- Ba2WO5 [P4mm]: r2SCAN (remark: without LO-TO splitting) maximum zone-center phonon frequency (no LO-TO splitting) 778 cm⁻¹
- tetragonal NaAgF<sub>4</sub> [#140]: r2SCAN (remark: without LO-TO splitting) maximum zone-center phonon frequency (no LO-TO splitting) 578 cm⁻¹
- Rb2ZrSe3 [Cmcm]: r2SCAN+rVV10 (remark: without LO-TO splitting) maximum zone-center phonon frequency (no LO-TO splitting) 304 cm⁻¹
- monoclinic LiTbMo<sub>2</sub>O<sub>8</sub> [#5]: r2SCAN (remark: without LO-TO splitting) maximum zone-center phonon frequency (no LO-TO splitting) 898 cm⁻¹
- InHfF7 [Cmcm]: r2SCAN (remark: without LO-TO splitting) maximum zone-center phonon frequency (no LO-TO splitting) 631 cm⁻¹
- rhombohedral NaLiPb<sub>2</sub>Te<sub>3</sub> [#160]: r2SCAN (remark: without LO-TO splitting) maximum zone-center phonon frequency (no LO-TO splitting) 314 cm⁻¹
- monoclinic Na<sub>3</sub>LuF<sub>6</sub> [#8]: r2SCAN+rVV10 (remark: without LO-TO splitting) maximum zone-center phonon frequency (no LO-TO splitting) 437 cm⁻¹
- monoclinic Rb<sub>2</sub>ZrSnTe<sub>4</sub> [#15]: r2SCAN+rVV10 (remark: without LO-TO splitting) maximum zone-center phonon frequency (no LO-TO splitting) 184 cm⁻¹